CoSi2 (111) on top of NbBO4 (100) by r2SCAN+rVV10 with HSE06 band edges (remark: this method failed a lab check: a barrier's change between two metals on one substrate) => electron barrier height 0.427 eV, hole barrier height 3.88 eV
Pb(111) on TiO2-ended SrTiO3(001) (cubic perovskite structure) by r2SCAN+rVV10 with HSE06 band edges => electron barrier height 0.310 eV
ZrSiS (001) on top of Rb2PaF7 (20-1) by r2SCAN+rVV10 with HSE06 band edges (remark: this method failed a lab check: a barrier's change between two metals on one substrate) => electron barrier height 0.427 eV, hole barrier height 5.50 eV
Sn (110) on top of BaF2 (110) by r2SCAN+rVV10 with HSE06 band edges (remark: this method failed a lab check: a barrier's change between two metals on one substrate) => electron barrier height 3.49 eV, hole barrier height 5.34 eV
TaB2 (10-11) on top of CaTa4O11 (10-12) by r2SCAN+rVV10 with HSE06 band edges (remark: this method failed a lab check: a barrier's change between two metals on one substrate) => electron barrier height 1.55 eV, hole barrier height 3.40 eV
Zn/Ga2AsSb (001) by r2SCAN with HSE06 band edges (remark: this method failed a lab check: a barrier's change between two contacts on one III–V crystal; this method failed a lab check: a barrier's change between two nitrides or other such compounds on Si or Ge) => electron barrier height 0.364 eV, hole barrier height 0.0478 eV
Im-3m Na(110) on I41/amd ScVO4(100) by r2SCAN+rVV10 with HSE06 band edges (remark: this method failed a lab check: a barrier's change between two metals on one substrate) => electron barrier height 0.238 eV, hole barrier height 3.90 eV
P63/mmc Zr2InN(0001) on F-43m InP(111)B, fit 2 by r2SCAN+rVV10 with HSE06 band edges (remark: this method failed a lab check: a barrier's change between two metals on one substrate) => electron barrier height 0.249 eV, hole barrier height 1.13 eV
Nb (100)/1L-TiS3 by r2SCAN+rVV10 with HSE06 band edges (remark: the sheet didn't stay whole; this method failed a lab check: a barrier's change between two contacts, against spectra) => electron barrier height -0.0594 eV, hole barrier height 1.17 eV
Ni2Si (101) on top of Ba4As2O (110) by r2SCAN+rVV10 with HSE06 band edges (remark: this method failed a lab check: a barrier's change between two metals on one substrate) => electron barrier height 0.674 eV, hole barrier height 0.458 eV
monolayer SnS on CoSi2(111) by r2SCAN+rVV10 with HSE06 band edges (remark: this method failed a lab check: a barrier's change between two contacts, against spectra) => electron barrier height 1.30 eV, hole barrier height 0.836 eV
orthorhombic perovskite-type SrSnO3 (001) covered by Ni (001) by r2SCAN+rVV10 with HSE06 band edges => electron barrier height 0.428 eV